| compound | system | functional | remark | result |
|---|---|---|---|---|
| β-Si3N4(0001) with 6.0 OH and 6.0 NH per nm² | reaction O-H* + Hf(NMe2)4 → O-Hf(NMe2)3* + HNMe2 (Hf(NMe2)4 = tetrakis(dimethylamido)hafnium) at a full inhibitor layer of bis(dimethylamino)dimethylsilane (bound by SiMe2(NMe2)2 + H* → SiC4H12N* + C2H7N; 2.0 per nm²), 1.50 nm² cell, gas at 10 Pa | transition-state theory on rev-vdW-DF2//r2SCAN+rVV10 | not checked against measurements; a higher saddle may lie on the way; from a constrained structure, not a true saddle; the slab has a lower form; with estimated vibrations | Arrhenius activation energy for reaction from the adsorbed state (250 °C) 2.45 eV; log10 k_fwd (k_fwd in s⁻¹, adsorbed reactant) at 250 °C -11.2; log10 of the reactive uptake coefficient at 250 °C -26.2 |
| OH-terminated amorphous SiO₂ (4.1 OH nm⁻²) | reaction O-H* + HfCl4 → O-HfCl3* + HCl at a full inhibitor layer of dichlorodimethylsilane (bound by SiMe2Cl2 + H* → SiC2H6Cl* + HCl; 2.8 per nm²), 1.45 nm² surface unit cell, gas-phase pressure of 10 Pa | transition-state theory on ωB97M-V//r2SCAN+rVV10 | not checked against measurements; one patch of a glass that a learned potential made; the slab has a lower form; with estimated vibrations | Arrhenius activation energy for reaction from the adsorbed state (250 °C) 0.73 eV; log10 k_fwd (k_fwd in s⁻¹, adsorbed reactant) at 250 °C 6.1; log k_b (base 10, backward reaction, s⁻¹) at 250 °C 9.1; Arrhenius activation energy for product desorption into the gas phase at 250 °C 0.36 eV; log10(k_des/s⁻¹) of the gaseous product at 250 °C 12.2; log10 of the reactive uptake coefficient at 250 °C -6.0 |
| bare Ru(0001) surface | reaction Ru(chd)(CO)3 → Ru(chd)(CO)2* + CO* (Ru(chd)(CO)3 = tricarbonyl(1,3-cyclohexadiene)ruthenium) at a full inhibitor layer of butanal (bound by butanal → C4H7O* + ½ H2; 3.8 per nm²), 1.57 nm² surface unit cell, gas-phase pressure of 10 Pa | transition-state theory on r2SCAN+rVV10 | not checked against measurements; an unconfirmed saddle; with estimated vibrations | Arrhenius activation energy for reaction from the adsorbed state (250 °C) 1.09 eV; base-10 logarithm of the Arrhenius A factor for reaction from the adsorbed precursor state in s⁻¹ at 250 °C 10.2; log10 k_fwd (k_fwd in s⁻¹, adsorbed reactant) at 250 °C -0.3; log10 of the reactive uptake coefficient at 250 °C -12.2 |
| bare W(110) surface | reaction HfCp2Me2 → Hf(C5H5)2Me* + Me* (HfCp2Me2 = bis(cyclopentadienyl)dimethylhafnium) at a full inhibitor layer of ethanol (bound by EtOH → C2H5O* + ½ H2; 6.7 per nm²), less one molecule per cell,, 1.48 nm² surface unit cell, gas-phase pressure of 10 Pa | transition-state theory on r2SCAN+rVV10 | not checked against measurements; an unconfirmed saddle; the reference layer relaxed to a lower form; with estimated vibrations | Arrhenius activation energy for reaction from the adsorbed state (250 °C) 2.17 eV; base-10 logarithm of the Arrhenius A factor for reaction from the adsorbed precursor state in s⁻¹ at 250 °C 10.0; log10 k_fwd (k_fwd in s⁻¹, adsorbed reactant) at 250 °C -10.9; log10 of the site-normalised forward rate (s⁻¹) at 250 °C, reverse step neglected -18.9 |
| OH-terminated amorphous Al₂O₃ (7.2 OH nm⁻²) | reaction Ru(tmm)(CO)3 → Ru(tmm)(CO)2* + CO (Ru(tmm)(CO)3 = tricarbonyl(trimethylenemethane)ruthenium) at a full inhibitor layer of aniline (bound by aniline + OH* → C6H6N* + H2O; 4.5 per nm²), 1.11 nm² surface unit cell, gas-phase pressure of 10 Pa | transition-state theory on r2SCAN+rVV10 | not checked against measurements; a surface atom is drawn up, over an unknown barrier; from a constrained structure, not a true saddle; one patch of a glass that a learned potential made; the slab has a lower form; with estimated vibrations | Arrhenius activation energy for reaction from the adsorbed state (250 °C) 6.55 eV; base-10 logarithm of the Arrhenius A factor for reaction from the adsorbed precursor state in s⁻¹ at 250 °C 13.4; log10 k_fwd (k_fwd in s⁻¹, adsorbed reactant) at 250 °C -49.7; log10 of the reactive uptake coefficient at 250 °C -63.8 |